First-principles data

When the band of the symmetric C-H stretch of CH2 bonded to C and N (one mode per cell) at the reacting site after the step Si-H* + Hf(NEtMe)4 → Si-Hf(NEtMe)3* + HNEtMe on dimerized Si(100) slab (2×1 reconstruction, one terminal H per dimer atom) (cell area 1.2 nm²) is calculated with DFT (PBEsol) (remark: the product may have lower forms), the harmonic vibrational frequency is 2801 1/cm.
We ran HSE06 at r2SCAN's lattice on a C–Hf defect pair (CSi–HfSi) in α-quartz silica (charge +1, C1 symmetry, local vibrational mode: the highest of 2, mainly a stretch of O-C) (remark: its lab check passed, but had no case like this) and found that its harmonic frequency is 1633 1/cm.